formula, space group, case, method, remark, result
α-cristobalite SiO2(101) with a single-silanol surface concentration of 4.9 × 10¹⁴ cm⁻², -, "reaction Ga-O-H* + SiH(NMe2)3 → Ga-O-SiH(NMe2)2* + HNMe2 (next cycle's ligand exchange; following O-H* + GaMe3 → O-GaMe2* + CH4 and then O-GaMe2* + H2O → O-GaMe(OH)* + CH4 and then O-GaMe(OH)* + H2O → O-Ga(OH)2* + CH4; the grafted Ga is bonded to one O and one OH of the surface), calculated in a cell of 1.63 square nanometers", r2SCAN+rVV10, the starting surface has a lower form, zero-point correction to the activation barrier (from the adsorbed state) 0.04 eV; zero-point correction to the transition-state energy (relative to the separated reactants) 0.08 eV; zero-point correction to the reaction energy (from the separated reactants to the separated products) 0.01 eV
hafnium zirconium oxide (HfZrO4), "Pc, #7", "Y_{Zr}-Ta_{Hf} pair, polar orthorhombic phase, Hf and Zr in alternate (001) planes, charge +1, spin 1/2, about C1 symmetry, nucleus: Zr with 7 O at 1.98 to 2.32 Å, 3.1 Å from the atom with the most spin", PBEsol on HSE06 geometries, "a lower, rearranged state exists; the isotropic part is numerically unsure by about 3 MHz; the isotropic part lacks core polarization", isotropic ⁹¹Zr hyperfine coupling a 2.66 MHz
rocksalt PbS, -, Nb_{Pb} center, r2SCAN+rVV10, -, Bader charge of the Nb atom (defect charge +3) 2.03 e
molybdenum carbide (Mo2C), "Pbcn, #60", Au_{Mo} center, r2SCAN, -, Bader charge of Au -0.33 e; magnetic moment of Au 0 μB; relaxation volume 3.1 Å³; shortest Au-C distance 2.22 Å; shortest Au-Mo distance 2.79 Å
cubic La2O3, Ia-3, "Pb on La's site, on the 8a site with 6 O neighbours at a mean 2.45 Å", r2SCAN with HSE06 band edges, "spin-orbit coupling matters here, and is left out; r2SCAN misplaces the host's 4f levels; the host's gap may be too narrow; this method missed its lab check", transition level above valence band (+1/-1) 2.02 eV; transition level below conduction band (+1/-1) 2.90 eV
zircon (ZrSiO4), -, "H_{i}-P_{Si} pair, energetically preferred configuration in each charge state", r2SCAN, not checked against measurements, transition level above valence band (0/-2) 5.00 eV; pressure coefficient of the transition level's height above the valence band (0/-2) 25 meV/GPa; pressure coefficient of the transition level's depth below the conduction band (0/-2) 2 meV/GPa
amorphous In-Zn-O with In:Zn = 5:1, -, "Zn atom (neighbours O at 1.90, 1.97, 2.00 and 2.11 Å; nearest metal In at 3.00 Å), quenched, defect-free, sample ID 6", r2SCAN ΔSCF, not checked against measurements; a learned potential made the glass, core-level Zn 2p binding-energy shift (relative to its element's mean in the defect-free film) -0.11 eV
polar orthorhombic ZrO2 with Ce substituting for 12.5% of the cations, -, "εxx = εyy = +2% referred to the polar phase's (111) plane, this phase's own lowest-energy orientation, one SQS realization, Zr28Ce4O64", PBEsol, not checked against measurements, shortest edge of the pseudocubic cell 5.145 Å; middle edge of the pseudocubic cell 5.162 Å; longest edge of the pseudocubic cell 5.332 Å
β-Si3N4(10-10) with 4.5 × 10¹⁴ H atoms/cm² adsorbed on the previously clean surface, -, simulation cell with a 1.32 nm² cross-section parallel to the surface, r2SCAN+rVV10, "a rebuilt layer, which a real surface needn't reach; from a provisional projection", mean H-Si ICOHP (added H bonded to 1 Si) -6.32 eV; mean H-Si bond order ICOBI (added H bonded to 1 Si) 0.85
aqueous-phase conversion of [Ni(C10H13N2O8)]⁻ to [Ni(C10H12N2O8)(H2O)]²⁻ that consumes H2O and liberates H⁺, -, "ligand, in any protonation state: ethylenediaminetetraacetate", r2SCAN-D4/SMD//B3LYP-D4 with no outer waters and a literature proton hydration energy, the same calculation in ωB97M-V/SMD missed its lab check; the method's mean absolute error on like measurements is 4.0 log units; a species may have a lower form, pKa at 25 °C 4.2
zincblende GaAs, -, "Na_{Ga} center, charge -1, spin 1/2, about C3v symmetry, nucleus: Ga with 4 As at 2.44 to 2.46 Å, 2.44 Å from the atom with the most spin, mean of 3 alike", r2SCAN on HSE06 geometries, -, net spin on the atom (in its Voronoi cell) -0.001 electrons
"Si(100)-(2×1) with two H atoms per dimer, one at each end", -, "surface Si atom (bonded to H and 2 Si, and to O of the adsorbate; 0.1 Å above the adsorbate-free surface's top heavy atom) beside reacted MoOCl4 (split into Cl4Mo (on H) and O (on Si)), adsorbed at a surface density of 0.85 × 10¹⁴ per cm²", PBEsol ΔSCF on r2SCAN+rVV10 geometries, "its lab check passed, but had no case like this; other products may be lower", "core-level Si 2p3/2 binding energy (from the vacuum level of the adsorbate-free surface, calibrated to one measured line) 105.01 eV; core-level Si 2p3/2 binding-energy shift (relative to the substrate's own line) 1.02 eV"
monoclinic (P21/c) Hf0.5Zr0.5O2 where Sc occupies 3.12% of the cation sites and H occupies 1.56% of the anion sites, -, "fully relaxed, single Zr16Hf15ScO63H SQS", r2SCAN+rVV10, -, density 7.779 g/cm³; effective polar phonon frequency 354 cm-1
bixbyite In2O3, Ia-3, "Ga on In's site next to a vacancy of In, in its lowest form at each charge", HSE06, the supercell may bias an open shell's anisotropy; not checked against measurements, change in formation energy at a hydrostatic volume change of -1.5% (charge 0) -99 meV; change in formation energy at a hydrostatic volume change of +1.5% (charge 0) 76 meV; change in formation energy at -2% biaxial strain in the (001) plane in the most favourable orientation (charge 0) -217 meV; change in formation energy at +2% biaxial strain in the (001) plane in the most favourable orientation (charge 0) 15 meV; change in formation energy at -1% strain under uniaxial stress along [110] in the most favourable orientation (charge 0) -74 meV; change in formation energy at +1% strain under uniaxial stress along [110] in the most favourable orientation (charge 0) -29 meV
a-InGaZnO (In:Ga:Zn = 1:4:1), -, "O atom (bonded to 1 In, 1 Ga and 1 Zn; 3.22 Å from the defect) at an O vacancy holding one H (charge +1; as H on metal; the missing O was bonded to 1 In, 1 Ga and 1 Zn; nearest metals Ga at 1.9 Å, In at 2.1 Å, Zn at 2.2 Å, Ga at 3.5 Å and Zn at 3.6 Å)", r2SCAN, such values missed their lab check; a learned potential made the glass, quadrupole coupling C_Q of ¹⁷O 5.08 MHz; field-gradient asymmetry η 0.68
"4H-SiC(0001), with one OH on each top Si atom", -, "ordered monolayer of the silanetriol C4H12O3Si (O-H* + R-Si(OH)3 → O-Si(OH)2R* + H2O, R = butyl)", BEEF-vdW on rev-vdW-DF2 geometries, this kind of calculation missed its lab check; on the hexagonally stacked one of this polytype's two terraces; the silanes aren't cross-linked, "packing density with the lowest energy per molecule (out of 3.49, 4.07 and 4.88) 3.49 molecules/nm²"